First-principles data

Compound & Symmetry & Case & Theory & Result \\
\hline
orthorhombic La$_3$SiN$_4$F & Pnma, no. 62 & - & r2SCAN & bandgap pressure coefficient α$_P$ 16.6 meV/GPa; computed change in band gap per unit volumetric strain -2.22 eV; computed volume deformation potential of the minimum direct band gap -1.31 eV; bulk modulus B 134 GPa \\
triclinic TlPuGeS$_4$ & P-1, no. 2 & - & r2SCAN+rVV10 & DOS effective mass m$_d$* of the conduction band 8.1 m0; N$_c$ at 300 K 5.8e+20 cm⁻³; separation between the lowest conduction band and the next one of the same spin 0.09 eV; energy of the opposite-spin conduction band minimum above the CBM 0.71 eV; hole eff. mass 29 m0; hole density-of-states effective mass 9.2 m0 \\
tetragonal Y$_4$MgTe$_5$ & I4/m, no. 87 & - & r2SCAN+rVV10 & resistivity–mean free path product along the worst axis 28.9 ×10⁻¹⁶ Ω m² \\
orthorhombic HfRhPtCu & Pmmm, no. 47 & - & r2SCAN & volume-normalized absorption cross section of a small nanosphere in water (400–700 nm) 7.6 μm²/μm³; volume-normalized absorption cross section of a small nanosphere in water (700–1350 nm) 1.8 μm²/μm³ \\
rhombohedral La$_3$EuZr$_4$O$_{14}$ & R-3m, no. 166 & - & r2SCAN shifted to the HSE06 gap & lowest photon energy with direct absorption coefficient α$_{dir}$ ≥ 1 μm⁻¹ 3.09 eV; computed onset–gap separation (E$_{onset}$ − E$_{gap}$) 0.06 eV; lowest photon energy with direct absorption coefficient α$_{dir}$ ≥ 10 μm⁻¹ 7.47 eV; 589 nm absorption coefficient due to k-conserving transitions 0.00 per μm; ideal PCE at 0.5 μm absorber thickness (direct transitions only) 2.5 % \\
hexagonal TiFeGe & P-62m, no. 189 & - & r2SCAN & electric field gradient V$_{zz}$ at Ti -0.97 ×10²¹ V/m²; quadrupole asymmetry parameter for titanium 0.67; magnitude of the Ti quadrupole coupling constant 5.78 MHz; highest zero-field quadrupole resonance frequency of the Ti nuclei 1.18 MHz; electric field gradient V$_{zz}$ at Fe -1.79 ×10²¹ V/m²; quadrupole asymmetry parameter for iron 0.77 \\
tetragonal SrNiAgGe$_2$ & I-4m2, no. 119 & - & r2SCAN & colour parameter L* 69; a* -2; CIELAB yellow-blue coordinate b* -9; colour coordinate C* (CIELAB) 10 \\
tetragonal Ta$_2$MnRu & P4/mmm, no. 123 & - & r2SCAN & ⟨V$_{Bader}$⟩(Ta) 14.0 Å^3; ⟨V$_{Bader}$⟩(Mn) 13.6 Å^3; ⟨V$_{Bader}$⟩(Ru) 18.2 Å^3 \\
monoclinic EuCdB$_5$O$_{10}$ & P2$_1$/c, no. 14 & Mössbauer signal from 151Eu nuclei & r2SCAN & europium isomer shift referenced to EuF$_3$ 0.1 mm/s \\
tetragonal Y$_2$ScAu$_2$ & P4/mbm, no. 127 & - & r2SCAN & d$_{NN}$(Y–Au) 2.96 Å; d$_{NN}$(Sc–Au) 3.09 Å \\
Y11Mg9Pt4 & Cmmm & - & r2SCAN & magnetic moment per atom 0.04 μB/atom \\
monoclinic PbB$_2$S$_4$ & P2$_1$/c, no. 14 & - & r2SCAN & computed lowest direct energy gap with spin–orbit effects 1.98 eV \\